bare Rh(111), O atom (in C2CoNO3; bonded to N) of reacted Co(CO)3(NO) (split into C2CoNO3 (on Rh) and CO (on Rh)), coverage 1.01 per nm² by r2SCAN on r2SCAN+rVV10 geometries (remark: other products may be lower) → Bader atomic charge q(O) in the electronic ground state -0.46 e
sapphire (Al2O3), C_O-V_O complex, charge state 0 by DFT-r2SCAN → Bader charge on a single O atom at 2.9 Å from the defect centre -1.69 e, Bader charge on a single O atom at 3.0 Å from the defect centre -1.68 e, average Bader charge of 2 Al atoms 3.0 Å from the defect center 2.46 e, Bader charge on a single O atom at 3.3 Å from the defect centre -1.68 e, Bader charge on a single O atom at 3.4 Å from the defect centre -1.68 e, Bader charge on a single O atom at 3.5 Å from the defect centre -1.68 e
OH-terminated m-HfO2(-111) (terminal OH: 2.3 nm⁻², bridging OH: 2.3 nm⁻²), O atom (in C12H27HfO3; bonded to C and Hf, and to Hf of the surface; one of 2 alike) of the adsorbed product of the step O-H* + Hf(OtBu)4 → O-Hf(OtBu)3* + tBuOH, θ = 0.76 nm⁻² by r2SCAN on r2SCAN+rVV10 geometries (remark: the product may have lower forms) → Bader atomic charge q(O) in the electronic ground state -1.23 e, QTAIM charge of O in the presence of the core hole, including the hole's charge -0.73 e, adsorbate Bader electron gain in the core-hole state (overstates charge transfer) 0.19, full span of initial-state O 1s XPS shifts within the set of like atoms (highest − lowest) 0.16 eV
InGaZnO4 (P2/m), Mg on Zn's site next to interstitial O, Ga and Zn ordered in rows, charge -2 by DFT-r2SCAN → Bader charge on a single O atom at 1.1 Å from the defect centre -1.33 e, average Bader charge of 2 O atoms 2.0 Å from the defect center -1.35 e, Bader charge on a single O atom at 2.1 Å from the defect centre -1.36 e, Bader charge on a single Ga atom at 2.3 Å from the defect centre 1.91 e, Bader charge on a single Zn atom at 2.3 Å from the defect centre 1.32 e, Bader charge on a single Zn atom at 2.5 Å from the defect centre 1.34 e
α-cristobalite SiO2(101) surface with 4.9 single silanol groups per nm², O atom (in H3O3Si; bonded to H and O; accepting an H bond from O, donating an H bond to O) of the adsorbed product of the step O-SiH3* + O3 → O-SiH2(OOOH)* (earlier: SiH3(NiPr2) binds at O-H and loses NiPr2 as HNiPr2), θ = 0.61 nm⁻² by r2SCAN on r2SCAN+rVV10 geometries (remark: the product may have lower forms) → Bader atomic charge q(O) in the electronic ground state -0.61 e
HfZrO4 (Pc), S on O's site, polar orthorhombic phase, Hf and Zr in alternate (001) planes, charge 0, on the O site with 2 Hf at 2.04 to 2.14 Å and 1 Zr at 2.17 Å by DFT-r2SCAN → Bader charge on a single O atom at 4.3 Å from the defect centre -1.32 e
surface-hydroxylated m-ZrO2(-111) (4.5 OH_br/nm²), surface O atom (bonded to 3 Zr, and to Zr of the adsorbate; 0.9 Å below the adsorbate-free surface's top heavy atom) beside the adsorbed product of the step O-H* + Zr(NMe2)4 → O-Zr(NMe2)3* + HNMe2, θ = 0.75 nm⁻² by r2SCAN on r2SCAN+rVV10 geometries (remark: the product may have lower forms) → Bader atomic charge q(O) in the electronic ground state -1.37 e, QTAIM charge of O in the presence of the core hole, including the hole's charge -0.85 e
titanium silicide Ti5Si3 (P6_3/mcm), O_i defect, lowest-energy site, O coordinated by 6 Ti by DFT-r2SCAN → Bader charge on O -1.42 e, V_Bader(O) 10.6 Å^3
bixbyite In2O3 (Ia-3), interstitial O next to interstitial O, charge 0, atom: O with 1 O at 1.49 Å and 3 In at 2.13 to 2.22 Å, bonded to the defect's own O by DFT-r2SCAN → ground-state q_Bader(O) -0.74 e, shift in the QTAIM atomic charge of O from its value in the defect-free crystal 0.55 e
Si(110), with one H on each top Si atom, O atom (in C5H9O2; bonded to H and C; donating an H bond to O) of reacted acetylacetone (enol) (turned into C5H9O2 (with H from the slab, on Si)), coverage 0.80 per nm² by r2SCAN on r2SCAN+rVV10 geometries (remark: other products may be lower) → Bader atomic charge q(O) in the electronic ground state -1.21 e, QTAIM charge of O in the presence of the core hole, including the hole's charge -0.77 e, adsorbate Bader electron gain in the core-hole state (overstates charge transfer) 0.11
bare (110)-oriented tungsten surface, O atom (in CO; bonded to C, and to 2 W of the surface) of the adsorbed product of the step W(CO)6 → W(CO)5* + CO*, θ = 0.88 nm⁻² by r2SCAN on r2SCAN+rVV10 geometries (remark: the product may have lower forms) → Bader atomic charge q(O) in the electronic ground state -1.19 e, QTAIM charge of O in the presence of the core hole, including the hole's charge -0.78 e, adsorbate Bader electron gain in the core-hole state (overstates charge transfer) 0.89
TiN(111) covered by 2/3 ML O + 1/3 ML OH, both on the N sites that continue the bulk lattice, surface O atom (bonded to 3 Ti, and to Hf of the adsorbate; 0.1 Å above the adsorbate-free surface's top heavy atom) beside intact adsorbed Hf(OMe)4, θ = 1.08 nm⁻² by r2SCAN on r2SCAN+rVV10 geometries (remark: an idealized termination) → Bader atomic charge q(O) in the electronic ground state -1.35 e, QTAIM charge of O in the presence of the core hole, including the hole's charge -0.85 e
metal-insulator-metal stack (amorphous Al2O3, TiN(001) electrodes, O excess of 5.2 atoms/nm²), O atom (bonded to 2 Al at 1.73 to 1.75 Å with an angle of 145°; 4.1 Å into the amorphous Al2O3 from the electrode's outer plane) in a stack by DFT-r2SCAN (remark: one small model of the interface; the stack has a lower, rebuilt form) → net atomic charge of O from Bader analysis of the ground state -1.68 e, number of electrons gained by the core-ionized atom in bands within ~1 eV of E_F 0.00
zinc telluride ZnTe (F-43m), Te-site O at the (111) ISF, charge state 0 by DFT-r2SCAN → Q_Bader(O), site nearest the fault plane -1.25 e, d_NN(O), site closest to fault plane 1.946 Å, Bader charge on O in the bulk-like region far from the fault -1.25 e, nearest-neighbor distance of O far from the fault 1.948 Å, defect relaxation volume away from the fault, in the bulk-like region -27.2 Å^3
bare Ge(100) in the p(2×2) buckled-dimer reconstruction, O atom (bonded to C, and to Ge of the surface) of intact adsorbed HCOOH, θ = 0.78 nm⁻² by r2SCAN on r2SCAN+rVV10 geometries → Bader atomic charge q(O) in the electronic ground state -1.18 e
hexagonal La2O3, V_La defect, charge -3, atom: O with 3 La at 2.29 to 2.32 Å, 2.5 Å from the defect by DFT-r2SCAN → ground-state q_Bader(O) -1.33 e, shift in the QTAIM atomic charge of O from its value in the defect-free crystal 0.03 e
amorphous HfO2 between TaN(001) electrodes with 4.8 more O per nm², O atom (bonded to 3 Hf at 2.09 to 2.15 Å; 4.3 Å into the amorphous HfO2 from the electrode's outer plane) in a stack by DFT-r2SCAN (remark: one small model of the interface; the stack has a lower, rebuilt form) → net atomic charge of O from Bader analysis of the ground state -1.35 e, number of electrons gained by the core-ionized atom in bands within ~1 eV of E_F 0.00
gaseous hydrogen peroxide (H2O2), O atom (bonded to H and O; one of 2 alike), free gas-phase molecule by r2SCAN on r2SCAN+rVV10 geometries → Bader atomic charge q(O) in the electronic ground state -0.67 e, QTAIM charge of O in the presence of the core hole, including the hole's charge -0.34 e
bare Al(111), O atom (bonded to 3 Al of the surface; one of 2 alike) of reacted O2 (split into 2 × O (on Al)), coverage 0.91 per nm² by r2SCAN on r2SCAN+rVV10 geometries (remark: other products may be lower) → Bader atomic charge q(O) in the electronic ground state -1.76 e, QTAIM charge of O in the presence of the core hole, including the hole's charge -1.07 e, adsorbate Bader electron gain in the core-hole state (overstates charge transfer) 0.33
cubic Y2O3 (Ia-3), interstitial H next to interstitial O, charge +1 by DFT-r2SCAN → Bader charge on a single O atom at 4.0 Å from the defect centre -1.47 e, Bader charge on a single O atom at 4.2 Å from the defect centre -1.45 e, Bader charge on a single O atom at 4.3 Å from the defect centre -1.45 e, Bader charge on a single O atom at 4.5 Å from the defect centre -1.46 e, average Bader charge of 2 O atoms 4.6 Å from the defect center -1.46 e
clean Si-Co-Si trilayer-terminated CoSi2(111), O atom (in C4H10AlO; bonded to C and Al, and to Si of the surface) of reacted AlMe2(OiPr) (split into C4H10AlO (on Co and Si) and CH3 (on Si)), θ = 0.91 nm⁻² by r2SCAN on r2SCAN+rVV10 geometries (remark: other products may be lower) → Bader atomic charge q(O) in the electronic ground state -1.47 e, QTAIM charge of O in the presence of the core hole, including the hole's charge -0.90 e, adsorbate Bader electron gain in the core-hole state (overstates charge transfer) 0.45
Mo(110), with half a layer of O in threefold hollows (2×1), O atom (bonded to C and Hf; one of 2 alike) of intact adsorbed Hf(OMe)4, coverage 0.89 per nm² by r2SCAN on r2SCAN+rVV10 geometries (remark: the hole is probably overscreened in this small cell) → QTAIM charge of O in the presence of the core hole, including the hole's charge -0.70 e, adsorbate Bader electron gain in the core-hole state (overstates charge transfer) 0.36
metal-insulator-metal stack (amorphous Al2O3, Mo(110) electrodes, O excess of 6.2 atoms/nm²), O atom (bonded to 2 Al at 1.70 to 1.85 Å and 1 Mg at 1.98 Å; bonded to the added Mg; 3.3 Å into the amorphous Al2O3 from the electrode's outer plane) at Mg on Al's site (2.5 Å into the amorphous Al2O3 from the electrode's outer plane) in a stack by DFT-r2SCAN (remark: one small model of the interface; the stack has a lower, rebuilt form) → net atomic charge of O from Bader analysis of the ground state -1.70 e, number of electrons gained by the core-ionized atom in bands within ~1 eV of E_F 0.00
TiN(001)/m-HfO2(010)/TiN(001) stack with 3.7 extra O atoms per nm², O atom (bonded to 1 Ti at 1.81 Å and 1 Hf at 1.97 Å with an angle of 122°; 2.5 Å from the defect's centre; 1.9 Å into the monoclinic HfO2(010) from the electrode's outer plane) at interstitial F (2.6 Å into the monoclinic HfO2(010) from the electrode's outer plane) in a stack by DFT-r2SCAN (remark: one small model of the interface; includes a wider rearrangement of the stack) → net atomic charge of O from Bader analysis of the ground state -1.20 e, number of electrons gained by the core-ionized atom in bands within ~1 eV of E_F 0.00
OH/H2O-terminated GaN(0001) (3:1, one adsorbate on each top Ga atom), surface O atom (bonded to Ga, and to Mo of the adsorbate; 0.1 Å below the adsorbate-free surface's top heavy atom) beside the adsorbed product of the step O-H* + MoO2Cl2 → O-MoO2Cl* + HCl, θ = 0.95 nm⁻² by r2SCAN on r2SCAN+rVV10 geometries (remark: the slab has an unscreened polarization field; the surface is metastable, as it has a lower form; the product may have lower forms) → Bader atomic charge q(O) in the electronic ground state -1.15 e, QTAIM charge of O in the presence of the core hole, including the hole's charge -0.72 e
tetragonal rutile SnO2, S_O defect, charge state 0 by DFT-r2SCAN → average Bader charge of 2 O atoms 4.3 Å from the defect center -1.28 e, average Bader charge of 2 O atoms 5.2 Å from the defect center -1.29 e
bare (0001)-oriented ruthenium surface, O atom (in C9H9O3Ru; bonded to C; one of 3 alike) of the adsorbed product of the step Ru(dmbd)(CO)3 → C9H9O3Ru* + H* (Ru(dmbd)(CO)3 dissociates at a C-H bond of one of the diene's methyls; dmbd = 2,3-dimethylbutadiene), θ = 0.99 nm⁻² by r2SCAN on r2SCAN+rVV10 geometries (remark: the product may have lower forms; a charge-transfer final state, so the main line may lie higher) → QTAIM charge of O in the presence of the core hole, including the hole's charge -0.73 e, adsorbate Bader electron gain in the core-hole state (overstates charge transfer) 0.85
wurtzite ZnO (P63mc), Os on Zn's site, charge +2, atom: O with 1 Os at 1.91 Å and 3 Zn at 2.06 to 2.11 Å, 1.9 Å from the defect by DFT-r2SCAN → ground-state q_Bader(O) -1.12 e, shift in the QTAIM atomic charge of O from its value in the defect-free crystal 0.15 e
TiO2(001) (anatase, hydroxylated, terminal OH at 4.7 nm⁻²), O atom (bonded to H and C, and to Ti of the surface) of intact adsorbed iPrOH, θ = 0.78 nm⁻² by r2SCAN on r2SCAN+rVV10 geometries (remark: the real surface's full reconstruction is left out) → Bader atomic charge q(O) in the electronic ground state -1.19 e, QTAIM charge of O in the presence of the core hole, including the hole's charge -0.76 e, adsorbate Bader electron gain in the core-hole state (overstates charge transfer) 0.16
clean NiAl(110), O atom (bonded to Mo, and to Al of the surface; one of 2 alike) of intact adsorbed MoO2Cl2, θ = 1.08 nm⁻² by r2SCAN on r2SCAN+rVV10 geometries → Bader atomic charge q(O) in the electronic ground state -1.18 e, QTAIM charge of O in the presence of the core hole, including the hole's charge -0.79 e, adsorbate Bader electron gain in the core-hole state (overstates charge transfer) 0.77
Ir(111), with a quarter layer of O in fcc hollows (2×2), surface O atom (bonded to Ir, and to Si of the adsorbate; 0.8 Å above the adsorbate-free surface's top heavy atom) beside reacted trisilylamine (split into H4NSi3 (on Ir and O) and 5 × H (on Ir)), coverage 0.98 per nm² by r2SCAN on r2SCAN+rVV10 geometries (remark: other products may be lower) → Bader atomic charge q(O) in the electronic ground state -1.30 e, QTAIM charge of O in the presence of the core hole, including the hole's charge -0.84 e
magnesium oxide MgO (Fm-3m), Cl_O defect, charge +1, atom: O with 6 Mg at 1.94 to 2.13 Å, 4.3 Å from the defect by DFT-r2SCAN → ground-state q_Bader(O) -1.66 e, shift in the QTAIM atomic charge of O from its value in the defect-free crystal 0.01 e